DFT results

Task: estimate the HSE06 on r2SCAN geometries result for a Ga atom (neighbours O at 1.81, 1.83 and 1.86 Å; H at 1.63 Å; nearest metal Zn at 2.69 Å; 1.63 Å from the defect) at an O vacancy holding one H (charge +1; as H on metal; the missing O was bonded to 1 In, 1 Ga and 1 Zn; nearest metals Zn at 2.0 Å, Ga at 2.0 Å, In at 2.5 Å, Ga at 2.7 Å and Ga at 3.1 Å) in a-InGaZnO₄ (remark: such values missed their lab check; a learned potential made the glass).
Answer: nuclear quadrupole coupling constant C_Q of ⁷¹Ga -13.6 MHz and electric-field-gradient (EFG) asymmetry η 0.19

Task: estimate the r2SCAN result for a Ga atom (bonded to 4 O; 3.81 Å from the defect) at an O vacancy (charge +2; the missing O was bonded to 3 Ga; nearest metals Ga at 1.9 Å, Ga at 2.0 Å, Ga at 2.1 Å, Ga at 2.7 Å and Ga at 2.9 Å) in a-Ga₂O₃ (remark: such values missed their lab check; a learned potential made the glass).
Answer: nuclear quadrupole coupling constant C_Q of ⁷¹Ga 17.9 MHz and electric-field-gradient (EFG) asymmetry η 0.79

Q: What does HSE06 on r2SCAN geometries give for a Ga atom (bonded to 4 O; 3.50 Å from the defect) at an O vacancy holding one H (charge +1; as H on metal; the missing O was bonded to 2 In and 1 Ga; nearest metals In at 2.1 Å, In at 2.4 Å, Zn at 2.6 Å, Ga at 2.7 Å and Zn at 3.1 Å) in amorphous InGaZnO_x (In/Ga/Zn molar ratio 2/1/1) (remark: such values missed their lab check; a learned potential made the glass)?
A: The nuclear quadrupole coupling constant C_Q of ⁷¹Ga is -20.8 MHz.

Q: What does LAK on r2SCAN geometries give for a Ga atom (bonded to 5 O; to 4 O without the defect; 2.39 Å from the defect) at an O vacancy holding two H (charge +2; as one H on metal and a hydroxyl; the missing O was bonded to 2 Ga and 2 Zn; nearest metals Ga at 1.8 Å, Zn at 2.6 Å, Zn at 2.9 Å, Ga at 3.0 Å and Zn at 3.1 Å) in Ga-Zn-O in the amorphous phase (Ga:Zn at. ratio 1:1) (remark: such values missed their lab check; a learned potential made the glass)?
A: The nuclear quadrupole coupling constant C_Q of ⁷¹Ga is 19.3 MHz.

Q: What does r2SCAN give for a Ga atom (bonded to 4 O at 1.83 to 1.86 Å) in amorphous InGaZnO_x (In/Ga/Zn molar ratio 4/1/1) (defect-free, melt-quenched sample 1) (remark: such values missed their lab check; a learned potential made the glass; the sign means little, as η is near 1)?
A: The nuclear quadrupole coupling constant C_Q of ⁷¹Ga is -8.2 MHz and the electric-field-gradient (EFG) asymmetry η is 0.95.

Task: estimate the LAK on r2SCAN geometries result for a Ga atom (bonded to 4 O; 3.16 Å from the defect) at an O vacancy (charge +2; the missing O was bonded to 2 In and 1 Ga; nearest metals In at 2.4 Å, Ga at 2.6 Å, Ga at 2.8 Å, In at 3.0 Å and Ga at 3.2 Å) in amorphous InGaZnO_x (In/Ga/Zn molar ratio 1/2/1) (remark: such values missed their lab check; a learned potential made the glass).
Answer: nuclear quadrupole coupling constant C_Q of ⁷¹Ga -9.4 MHz

Task: estimate the HSE06 on r2SCAN geometries result for a Ga atom (bonded to 4 O; 3.04 Å from the defect) at interstitial H (charge -1; as H on metal; nearest metals Ga at 1.8 Å, In at 2.0 Å, In at 2.7 Å, In at 3.0 Å and Ga at 3.0 Å) in amorphous InGaZnO_x (In/Ga/Zn molar ratio 2/2/1) (remark: such values missed their lab check; a learned potential made the glass; usually not the lowest form at this charge; the sign means little, as η is near 1).
Answer: nuclear quadrupole coupling constant C_Q of ⁷¹Ga -14.4 MHz

Task: estimate the r2SCAN with semicore states result for a Ga atom (bonded to 4 O at 1.81 to 1.90 Å) (the higher in coupling of 2 such) in amorphous Ga-Zn oxide (Ga:Zn = 2:1) (defect-free, quenched sample 1) (remark: such values missed their lab check; a learned potential made the glass).
Answer: nuclear quadrupole coupling constant C_Q of ⁷¹Ga 19.0 MHz

Task: estimate the r2SCAN result for a Ga atom (bonded to 4 O at 1.84 to 1.93 Å) in Ga-Zn-O in the amorphous phase (Ga:Zn at. ratio 5:1) (defect-free, melt-quenched sample 1) (remark: such values missed their lab check; a learned potential made the glass).
Answer: nuclear quadrupole coupling constant C_Q of ⁷¹Ga 13.4 MHz and electric-field-gradient (EFG) asymmetry η 0.82

Task: estimate the HSE06 on r2SCAN geometries result for a Ga atom (bonded to 4 O; 3.13 Å from the defect) at interstitial H (charge -1; as H on metal; nearest metals Ga at 1.6 Å, In at 2.4 Å, Zn at 2.9 Å, Ga at 2.9 Å and Ga at 3.0 Å) in amorphous In-Ga-Zn oxide (In:Ga:Zn = 1:3:6) (remark: such values missed their lab check; a learned potential made the glass; usually not the lowest form at this charge).
Answer: nuclear quadrupole coupling constant C_Q of ⁷¹Ga 23.4 MHz

Q: What does LAK on r2SCAN geometries give for a Ga atom (bonded to 5 O; 3.39 Å from the defect) at interstitial H (charge -1; as H on metal; nearest metals Ga at 1.7 Å, Ga at 2.2 Å, In at 2.3 Å, In at 2.9 Å and Ga at 3.1 Å) in In-Ga-O in the amorphous phase (In:Ga at. ratio 1:1) (remark: such values missed their lab check; a learned potential made the glass; usually not the lowest form at this charge; includes a lasting rearrangement of the glass)?
A: The nuclear quadrupole coupling constant C_Q of ⁷¹Ga is -9.5 MHz.

Q: What does HSE06 on r2SCAN geometries give for a Ga atom (bonded to 5 O; 2.67 Å from the defect) at interstitial H (charge -1; as a hydroxyl; nearest metals Ga at 2.4 Å, Ga at 2.5 Å, In at 2.6 Å, Ga at 2.7 Å and In at 2.9 Å) in amorphous InGaZnO_x (In/Ga/Zn molar ratio 1/4/1) (remark: such values missed their lab check; a learned potential made the glass; metals trap two of the electrons, and in HSE06 such forms are almost never as stable as charge +1; includes a lasting rearrangement of the glass)?
A: The nuclear quadrupole coupling constant C_Q of ⁷¹Ga is 25.1 MHz.